We ran r²SCAN on Bi4W3O15 (Ima2) and found that its atomic volume is 13.8 Å^3/atom.

When Hf2N2Te (P-3m1) (elements: metals) is calculated with r²SCAN, the lowest antisite pair formation energy is 8.03 eV.

We ran HSE on Hf2SnO6 (Pbcn) and found that its calculated band gap E_g is 5.70 eV.

When La4Ga6BrF (R3m) is calculated with r²SCAN+rVV10, the density is 6.17 g/cm3, the decomposition energy ΔE_d (compound minus competing phases) is 48 meV per atom, the crystal binding energy relative to isolated atoms is 4.49 eV atom⁻¹ and the density of states at the Fermi level is 0.34 per eV per atom.

We ran the study of adsorption in HSE06+D4 (starting from r²SCAN+rVV10's structures) on the ordered Cd0.25Zn0.75Te (102) surface (I-42m) and found that its HSE06+D4 adsorption energy of oxygen is 1.97 eV, its HSE06+D4 adsorption energy of sulfur is 0.51 eV and its E_ads(O) − E_ads(S) (HSE06+D4) is 1.46 eV.

We ran r²SCAN+rVV10 on PbCdBr4 (P2/c) and found that its atomic volume is 30.7 Å^3/atom.

We ran r²SCAN on Ti4Al2C3 (P-3m1) and found that its shear modulus is 43 GPa and its tensile modulus is 120 GPa.

When La2NiBi (Pnma) is calculated with r²SCAN+rVV10, the maximum on-site magnetic moment is 0.07 μB, the μ_0M_s is 0.00 T and the magnitude of the spin polarization at the Fermi level is 0.00 %.